* (010)-oriented ordered Zr$_{0.5}$Ti$_{0.5}$Si surface (No. 11), slab thickness = 3.7 Å: BLYP density of states N(E) averaged over approximately E$_F$ ± 0.2 eV 0.739 states/eV per atom
* HfS$_2$TaTe$_2$ (No. 10), two-dimensional structure, 2L: DFT-LDA density of states N(E) averaged over approximately E$_F$ ± 0.2 eV 0.516 states/eV per atom
* (111)-oriented fcc Rh surface, slab thickness = 6.6 Å: WC density of states N(E) averaged over approximately E$_F$ ± 0.2 eV 1.737 states/eV per atom
* (100)-oriented CGe$_2$Pb$_2$Sn surface (No. 119), slab thickness = 6.2 Å: GGA-PBE density of states N(E) averaged over approximately E$_F$ ± 0.2 eV 0.418 states/eV per atom